Calculated properties

DFT (PBE) run on rock-salt ScN (Fm-3m), (001) surface plane, 6.8 Å film finished: electron affinity = 3.3 eV
SevenNet-l3i5+D3(BJ) (machine-learned potential) run on BaSr4Ta2Nb2O15 (P3m1) finished: formation energy = -3.0 eV/atom
DFT (PBEsol) run on InBNAs (R3m), (11-20) surface plane, 6.9 Å film finished: surface energy = 0.9 J/m2
r2SCAN meta-GGA run on hexagonal VB2, neutral v_V center, 24-atom cell, B-rich finished: formation energy = 0.2 eV
r2SCAN+D4 run on α-CuGaO2, (11-20) surface plane, 4.5 Å film finished: electron affinity = 3.8 eV
DFT (PBEsol) run on Si3CGe2 (Imm2), (100) surface plane, 5.4 Å film finished: mean distance to the nearest neighbour = 2.057 Å, distance between the film's outermost nuclei = 4.557 Å, shortest distance between two atoms = 1.803 Å
DFT (PBEsol) run on ordered In0.75Ga0.25Te (I-42m), (100) surface plane, 4.1 Å film finished: electron affinity = 4.4 eV
PET-OMAD-S (machine-learned potential) run on Be2Mn (P6_3/mmc) finished: volume = 8 Å³/atom